Calculations on the (110) surface of Hf-Mn-Ru compound Hf5MnRu4 (P4/mmm, no. 123) with r2SCAN yield an E_surf of 2.3 J/m².